A (110) slab of IrNiSi$_2$ (space group Pmm2, No. 25) (t$_{film}$ = 6.7 Å) was studied in PBEsol, where its D(E) averaged from about 0.2 eV below to about 0.2 eV above E$_F$ equals 0.408 states/eV per atom.
A (0001)-oriented film of silver (Ag) (approximately 7 Å thick, with Au on the outermost Ag sites) was studied in PBEsol, where its D(E) averaged from about 0.2 eV below to about 0.2 eV above E$_F$ equals 0.308 states/eV per atom.
Within PBE, a (10$\bar{1}$0)-oriented film of zirconium monogermanide (ZrGe) (approximately 10 Å thick, with Al on the outermost Ge sites) (remark: doubtful) is found to have a D(E) averaged from about 0.2 eV below to about 0.2 eV above E$_F$ of 0.753 states/eV per atom.
Within LDA, TiSnSe$_4$ (space group P2/m, No. 10) is found to have a D(E) averaged from about 0.2 eV below to about 0.2 eV above E$_F$ of 0.305 states/eV per atom.
Within AM05, omega-phase zirconium is found to have a D(E) averaged from about 0.2 eV below to about 0.2 eV above E$_F$ of 1.004 states/eV per atom and a mean carrier speed at the Fermi energy of 3.266 10⁵ m/s.
Within PBE+D3(BJ), TaS2 (space group R-3m) is found to have a D(E) averaged from about 0.2 eV below to about 0.2 eV above E$_F$ of 0.474 states/eV per atom and a mean carrier speed at the Fermi energy of 5.448 10⁵ m/s.
A (0001)-oriented film of iron (Fe) (approximately 10 Å thick, with Ru on the outermost Fe sites) was studied in PBE, where its D(E) averaged from about 0.2 eV below to about 0.2 eV above E$_F$ equals 1.244 states/eV per atom and its maximum spin magnetic moment on a single atom equals 0.000 Bohr magnetons.
Within PBE+D4, a (110) slab of fluorite-type Al$_2$Cu (t$_{film}$ = 8.1 Å) (remark: doubtful) is found to have a D(E) averaged from about 0.2 eV below to about 0.2 eV above E$_F$ of 0.536 states/eV per atom.
Within PBE, Si3CGe2 (space group Imm2) is found to have a D(E) averaged from about 0.2 eV below to about 0.2 eV above E$_F$ of 0.082 states/eV per atom.
The (100) surface of WMoSi4 (space group C2/m) (11.7 Å film) was studied in PBE, where its D(E) averaged from about 0.2 eV below to about 0.2 eV above E$_F$ equals 0.357 states/eV per atom.
Within PBE, a (010) slab of W$_3$Mo$_2$ (space group Fmmm, No. 69) (t$_{film}$ = 6.8 Å) is found to have a D(E) averaged from about 0.2 eV below to about 0.2 eV above E$_F$ of 0.920 states/eV per atom.
Within PBEsol, the (001) surface of alpha-Sr2VO4 (space group I4/mmm) (6.3 Å film) is found to have a D(E) averaged from about 0.2 eV below to about 0.2 eV above E$_F$ of 0.391 states/eV per atom, a spin polarization near the Fermi level of 83.50 % and a maximum spin magnetic moment on a single atom of 0.683 Bohr magnetons.
A (11$\bar{2}$0) slab of PdCoO$_2$ delafossite (t$_{film}$ = 4.3 Å) was studied in PBEsol+U, where its D(E) averaged from about 0.2 eV below to about 0.2 eV above E$_F$ equals 0.457 states/eV per atom.
Within PBE, a (010) slab of Ta$_2$VC$_3$ (space group Immm, No. 71) (t$_{film}$ = 6.5 Å) is found to have a D(E) averaged from about 0.2 eV below to about 0.2 eV above E$_F$ of 0.461 states/eV per atom.
The (11-20) surface of CoAuSi4 (space group R-3m) (3.9 Å film) was studied in PBEsol, where its D(E) averaged from about 0.2 eV below to about 0.2 eV above E$_F$ equals 0.509 states/eV per atom.
Within PBE, a (10$\bar{1}$0)-oriented film of boron phosphide (BP) (approximately 8 Å thick, with In on the outermost B sites) is found to have a D(E) averaged from about 0.2 eV below to about 0.2 eV above E$_F$ of 0.371 states/eV per atom.
ZrTiSe$_4$ (space group P2/m, No. 10) was studied in LDA, where its D(E) averaged from about 0.2 eV below to about 0.2 eV above E$_F$ equals 0.230 states/eV per atom.
Within PBEsol, tetragonal rutile vanadium dioxide is found to have a D(E) averaged from about 0.2 eV below to about 0.2 eV above E$_F$ of 0.504 states/eV per atom, a spin polarization near the Fermi level of 83.22 % and a maximum spin magnetic moment on a single atom of 0.801 Bohr magnetons.
A (001) slab of FeSi-type chromium monosilicide (t$_{film}$ = 9.1 Å) was studied in r²SCAN (remark: doubtful), where its D(E) averaged from about 0.2 eV below to about 0.2 eV above E$_F$ equals 0.932 states/eV per atom.
Within PBEsol, a (001) slab of Ir$_2$Pd$_3$ (space group Immm, No. 71) (t$_{film}$ = 20.3 Å) is found to have a D(E) averaged from about 0.2 eV below to about 0.2 eV above E$_F$ of 1.449 states/eV per atom.
Within r²SCAN, a (111) slab of ruthenium (Ru) (space group Fm$\bar{3}$m, No. 225) (t$_{film}$ = 17.6 Å) is found to have a D(E) averaged from about 0.2 eV below to about 0.2 eV above E$_F$ of 1.186 states/eV per atom.
Within PBEsol, a (100) slab of Sr$_2$FeO$_3$Cl (space group P4/nmm, No. 129) (t$_{film}$ = 5.8 Å) (remark: not the ground state) is found to have a D(E) averaged from about 0.2 eV below to about 0.2 eV above E$_F$ of 0.198 states/eV per atom.
Mg$_3$RuC$_4$ (space group Immm, No. 71) was studied in PBEsol, where its D(E) averaged from about 0.2 eV below to about 0.2 eV above E$_F$ equals 0.381 states/eV per atom.
CoCuGaAs (space group Pmn21) was studied in PBE, where its D(E) averaged from about 0.2 eV below to about 0.2 eV above E$_F$ equals 0.403 states/eV per atom.